Calculated properties

hexagonal AsKMg (P6_3mc, No. 186)
functional: PET-OMat-S (machine-learned potential)
E_form: -0.49 eV/atom

LaScSn (I4/mmm)
functional: PBEsol
E_form: -0.68 eV/atom